First-principles data

A complex of a Lu substitutional on Hf and an Y substitutional on Hf (Lu_Hf–Y_Hf) in monoclinic hafnium oxide (charge -1, spin 1/2, about C1 symmetry, nucleus: Hf with 7 O at 2.04 to 2.26 Å, 3.91 Å from the atom with the most spin) was studied in DD-PBE0 on HSE06 geometries (remark: this charge is never the stable one), where its atomic spin population (Voronoi partitioning) equals -0.001 electrons.
Within DFT-r2SCAN, the polar Pca2₁ phase of HfO2 with 3.12 cat.% Sc and 3.12 cat.% P (stress-free, one quasi-random Hf30ScPO64 cell) (remark: not checked against measurements) is found to have an average high-frequency dielectric constant ε_∞ of 4.64.
Within HISS + one-dimensional multiphonon theory with HSE06 coupling, a complex of a Zn substitutional on Al and the H interstitial (Zn_Al–H_i) in α-alumina (net spin 1 μB at charge +1 and 0 μB at charge 0) (remark: the carrier changes its orbital on the way; from an extrapolated curve; such values missed their lab check badly, and real capture can be far faster) is found to have a direct non-radiative multiphonon capture cross-section for holes at room temperature, defect initially in charge state 0 of 1.5e-15 cm².
Interstitial B (B_i) diffusion in tetragonal TiAlN2 (space group I41/amd) (on the way B takes a site of N and pushes that atom out) was studied in DFT-r2SCAN (remark: not checked against measurements; by separate channels that join only at a higher energy), where its migration energy E_m within the (001) plane excluding ZPE equals 0.68 eV and its zero-point-corrected activation energy for migration in the (001) plane equals 0.63 eV.